combined attack of HF and H<sub>3</sub>O⁺ on a Si(OSiH<sub>3</sub>)<sub>2</sub>F-OSiH<sub>3</sub> cluster representing SiO<sub>2</sub> with Si–O bond rupture in aqueous medium, explicit solvation by 3 extra waters, 1 molar etchant in preassociated form, associative channel by r2SCAN-D4/SMD//B3LYP-D4 (remark: this method missed its lab check; in ωB97M-V/SMD it lies below a neighboring minimum, so is no barrier from that side) -> Gibbs energy of the third transition state relative to the separated reactants (Si-O breaks, 25 °C) 52.1 kJ/mol